Within DFT-r2SCAN, stannite Cu2CdSiTe4 (I-42m, No. 121) is found to have a lowest zone-centre optic mode frequency (negative when imaginary) of 44.72 cm-1.

Within DFT-HSE06, monoclinic K2S2O5 (P21/m, No. 11) (under biaxial strain of -2.25% in the (001) plane, other dimensions fixed) (remark: without LO-TO splitting) is found to have an ω_max(Γ) of 1226 cm-1.

monoclinic ScInAl2N4 (P2/m, No. 10) (under biaxial strain of -1% in the (001) plane) was studied in PBEsol on HSE06 bands with spin–orbit coupling, where its spherically averaged electron mobility μn (300 K) equals 139.6 cm² V⁻¹ s⁻¹, its average electron mobility μe parallel to the strain plane at 300 K equals 136.5 cm² V⁻¹ s⁻¹ and its μn (300 K, normal to strain plane) equals 145.9 cm² V⁻¹ s⁻¹.

orthorhombic Rb2NaAgTiSe4 (C222, No. 21) (under 2 GPa) was studied in r2SCAN+D3(BJ)-ATM, where its volume equals 28 Å3/atom.